Simulation summary

According to HSE06-D3(BJ) on r2SCAN+rVV10 geometries, a bilayer of MoSSe (S-Mo-Se from the bottom) on MoSSe (Se-Mo-S from the bottom) in AbA AbA stacking (at +2% biaxial strain, sites lettered from the bottom, anions in capitals) (remark: not checked against measurements; sensitive to the layer spacing, which this method didn't relax) has a total energy referenced to the AbA BcB-stacked structure of 131.85 meV per unit cell.